Simulation summary

## Zr2SnS2Se4 [P3m1]
HSE03 results
theoretical minimum direct energy gap: 1.334 eV

## KHg2Cl5 [Immm]
HSE06 results
remark: doubtful
mh* (harmonic average over directions): 2.645 m₀

## C8H19AlCl2N2 [P2_1]
HSE06+D3 results
remark: doubtful
mh* (harmonic average over directions): 6.506 m₀

## RbTl2TaSe4 [I-42m]
r²SCAN results
volume per atom: 33.1 Å³ per atom

## La4PdO7 [C2/m], +0.5% uniaxial strain parallel to [001]
MS1 results
theoretical energy gap: 1.04 eV

## Pd2Au2In3Sn [Pmm2]
PET-OMat-S (machine-learned potential) results
ΔEf: -0.34 eV per atom

## Hf4TiS5Se5 [P3m1], +1% biaxial strain in the (0001) plane
r2SCAN+D3(BJ) results
E_strain: 2.292 meV/atom
mean in-plane stress σ∥ (positive = tensile): 1.559 GPa

## CsNaVF2Br4 [I-4m2]
MS2 results
max. atomic spin moment ms: 0.949 Bohr magnetons

## keatite (silica), -1.5% uniaxial strain parallel to [001]
CHGNet 0.3.0 (machine-learned potential) results
E_strain: 0.253 meV/atom
uniaxial normal stress (compression negative): -0.288 GPa

## UCr2 [Fd-3m]
LDA results
remark: without LO-TO splitting
ω_max(Γ): 402 cm-1

## Mn2SeTe [Cm]
PET-OMat-S (machine-learned potential) results
Voigt–Reuss–Hill shear modulus: 12.02 GPa
polycrystalline Young's modulus (Hill): 32.37 GPa
Hill-averaged Poisson ratio: 0.346
aggregate compressional wave velocity VP: 3.358 km s⁻¹
isotropic aggregate VS: 1.628 km s⁻¹
Debye temperature from elastic constants: 177.4 K

## Na2La2SbCl5 [I4/mmm], at 2 GPa
PET-OMat-S+D3(BJ) (machine-learned potential) results
volume per atom: 30.7 Å³ per atom

## PbGe3SSe3 [Cm], -1.5% uniaxial strain parallel to [010]
GGA-PBEsol results
volume per atom: 22.8 Å³ per atom

## Ni2AuIn [P4/mmm]
rSCAN results
density of states N(E) averaged over approximately EF ± 0.2 eV: 0.294 states/eV per atom
mean carrier speed at the Fermi energy: 4.234 10⁵ m/s

## Y3Ni2MnAl3 [P-62m], -1.5% (0001) biaxial strain
GGA-PBEsol results
volume per atom: 17.9 Å³ per atom

## Sc6C [P-31m]
LDA results
volume per atom: 20.5 Å³ per atom